We ran r²SCAN on CaTa2O6 (Pnma) and found that its static dielectric constant κ is 39.8. When CaTa2O6 (phase not stated) is measured, the static permittivity is 21.2 (microwave dielectric ceramic).
When CuNbF8 (P-1) is calculated with r²SCAN+rVV10, the maximum magnetic moment on an individual atom is 1.18 μB, the net magnetization is 0.00 T and the energy of the lowest non-ferromagnetic order relative to the ferromagnetic state is -110 meV per magnetic atom.
When the (201) surface of Ba4Mn3Hf(PO4)8 (C2/m) is calculated with r²SCAN+U (remark: may be polar), the γ_surf is 0.79 J/m^2.
When orthorhombic rubidium tantalum tungsten nitride (Rb4Ta5W10N20) (Amm2) is calculated with r²SCAN+rVV10, the bulk modulus B is 225 GPa.
We ran r²SCAN on orthorhombic Mn8CoNiPt6 intermetallic (Fmm2) and found that its energy lowering from the most stable collinear to a non-collinear spin structure is 0.0 meV per magnetic atom, its energy lowering due to spin noncollinearity with the structure frozen is 0.0 meV per magnetic atom, its noncoplanar stabilization energy relative to the most stable coplanar or collinear spin configuration is 0.0 meV per magnetic atom, its E(trial's own order) − E(lowest order found, collinear or not) is 0.0 meV per magnetic atom, its net magnetisation per magnetic atom with non-collinear spins allowed is 0.00 μB and its magnetization allowing for noncollinear spins is 0.00 T.
When a (112)-oriented surface of tetragonal barium palladium aluminum silicide (BaPd4Al2Si2) (P4/mmm) is calculated with r²SCAN, the workfunction is 3.87 eV.
When a neutral O vacancy in ScInO (R-3m) is calculated with r²SCAN, the total magnetic moment difference (cell with one vacancy minus perfect cell) is 0.00 μB.
When a H interstitial in rhombohedral scandium indium oxide (ScIn3O6) (R-3) is calculated with the study of a defect (r²SCAN, against HSE06's band edges), the defect formation energy E_f (E_F at midgap, most favorable chemical potentials) is -0.18 eV.